Computed values

In the lab, SiO2 (amorphous) shows an electron affinity of 0.9 eV (300 K, approximate). Within PBEsol+D3(BJ), a (100)-oriented surface of stishovite (silicon dioxide) in P4_2/mnm, no. 136 (8.4 Å thick layer) is found to have an electron affinity of 3.95 eV.

Within HSE06@PBE, a (110)-oriented surface of cesium chloride in Pm-3m, no. 221 (11.2 Å thick layer) is found to have an electron affinity of 0.73 eV.

A 2D sheet of ordered PtS0.5Se1.5 in Pm, no. 6 (layer number N = 1) was studied in r2SCAN+D3(BJ) (remark: doubtful), where its electron affinity equals 4.59 eV.

A (110)-oriented surface of SnPtS4 in Imma, no. 74 (7.6 Å thick layer) was studied in PBE0@PBE, where its electron affinity equals 4.81 eV.

Within DFT (PBEsol), a (010)-oriented surface of α-bismuth(III) oxide in P2_1/c, no. 14 (12.1 Å thick layer) is found to have an electron affinity of 2.98 eV.

A (11-20)-oriented surface of NaNCO in R3m, no. 160 (6.9 Å thick layer) was studied in LAK, where its electron affinity equals 1.44 eV.

Within DFT-LDA, a 2D sheet of BiSbSeTe2 in R3m, no. 160 (2L) (remark: doubtful) is found to have an electron affinity of 4.46 eV.

A (11-20)-oriented surface of LiMgH3 in R3c, no. 161 (9.9 Å thick layer) was studied in DFT (PBE), where its electron affinity equals 2.36 eV.

Within WC, a (11-20)-oriented surface of HfSiC2 in P3m1, no. 156 (5.0 Å thick layer) is found to have an electron affinity of 3.27 eV.

Within DFT (PBEsol), a (11-20)-oriented surface of ordered Hg0.5Zn0.5O in P3m1, no. 156 (6.8 Å thick layer) is found to have an electron affinity of 5.10 eV.

A (0001) film of MgTiO3 (about 9 Å thick, with Ge for the outermost Ti) was studied in HSE06 hybrid DFT, where its electron affinity equals 3.23 eV.

Within PBE+D3(BJ), a 2D sheet of GeAsSe in Pnna, no. 52 (3L) is found to have an electron affinity of 3.96 eV.